Computed values

La3Ag3Si2Ge (P-6), +1% biaxial strain in the (0001) plane by r²SCAN -> strain normal to the (0001) plane -0.791 %